{"formula": "clean monoclinic HfO2(-111) surface", "case": "surface Hf atom (bonded to 6 O, and to N of the adsorbate; 0.9 Å below the adsorbate-free surface's top heavy atom; one of 3 alike) beside the adsorbed product of the step Zr(NMe2)4 → Zr(NMe2)3* + NMe2*, adsorbate coverage of 0.76 per nm²", "xc": "r2SCAN ΔSCF on r2SCAN+rVV10 geometries", "remark": "its lab check passed, but had no case like this; the product may have lower forms; less sure for a transition metal in a compound", "XPS chemical shift of Hf 4f7/2 from the substrate component [eV]": -0.03, "initial-state component of the Hf 4f7/2 binding energy shift with respect to the substrate line [eV]": 0.00, "final-state component of the Hf 4f7/2 CLS (referenced to the substrate line) [eV]": -0.03}